Simulation summary

1. Y2GaAlN4 [Pmm2]: PBE hole mass (harmonic mean over directions) 0.483 m_e
2. Ce2GdO3 [P-3m1]: PBEsol volume 14.6 Å³ per atom